Computed values

crystal  case  theory  remark  result
β-Si3N4(0001) with 6.0 NH2 and 6.0 NH per nm²  reaction N-H* + AlMe2Cl → N-AlMe2* + HCl (first ligand exchange), 1.50 nm² cell  RPBE//r2SCAN+rVV10  r2SCAN+rVV10 missed its lab check on barriers; the saddle may be that of another motion  E<sub>act</sub> (adsorbed reactants → TS) 1.68 eV; E(TS) − E(separated reactants) 0.88 eV; reverse barrier from an intermediate 0.17 eV; effective activation barrier E<sub>eff</sub> (maximum height of any state above any preceding state, desorption included) 1.68 eV
otherwise clean Si(001)-2×1  reaction Ge2H5* → GeH2* + GeH3* (decomposition of an adsorbed fragment; the group's GeH3 moves to a surface Si atom that is bonded to its site, and its Ge atom bonds to a surface Si atom that is bonded to its site) at neighbouring atoms of two dimers in one row (Si-Ge2H5 and Si-H), 2.36 nm² cell  RPBE//r2SCAN+rVV10  r2SCAN+rVV10 missed its lab check on barriers; a state with two lone dangling bonds may have a lower, spin-polarized form; other bonds change too; the reference surface relaxed to a lower form  ΔE‡ 0.58 eV
α-cristobalite SiO2(101) with 4.9 single silanols per nm²  reaction O-AlMe2* + H2O2 → O-AlMe(OOH)* + CH4 (co-reactant's ligand exchange; following O-H* + AlMe3 → O-AlMe2* + CH4; the grafted Al is bonded to one O and one OH of the surface), 1.63 nm² cell  HSE06-D3(BJ)//r2SCAN+rVV10  r2SCAN+rVV10 missed its lab check on barriers  E<sub>act</sub> (adsorbed reactants → TS) 0.86 eV; E(TS) − E(separated reactants) 0.07 eV; reverse activation barrier E<sub>a</sub>,r with respect to the adsorbed products 1.14 eV
clean Ge(111)-2×2 with adatoms  reaction AlCl3(g) → AlCl2* + Cl* (dissociative adsorption; AlCl2 goes to the Ge rest atom and Cl to the Ge adatom) at an adatom and the nearest rest atom (bare Ge and bare Ge), 1.66 nm² cell  rev-vdW-DF2//r2SCAN+rVV10  r2SCAN+rVV10 missed its lab check on barriers; the saddle may be that of another motion  barrier height referenced to the adsorbed state 0.87 eV; apparent barrier referenced to separated reactants -0.56 eV; energy barrier of the reverse step 0.00 eV